Calculated properties

According to r2SCAN+rVV10, a surface Si atom (bonded to 4 Ni and Si, and to C of the adsorbate; 0.1 Å above the adsorbate-free surface's top heavy atom; one of 2 alike) beside intact adsorbed CpH on pristine NiSi(010) in the Pnma setting with b as the smallest lattice parameter (surface coverage 0.89 nm⁻²) (remark: the thin slab distorts; the surface is metastable, as it has a lower form) has a shortest bond length Si-Ni of 2.28 Å, a longest bond length Si-Ni of 2.40 Å, a bond length Si-Si of 2.45 Å and a bond length Si-C (to the adsorbate) of 1.91 Å.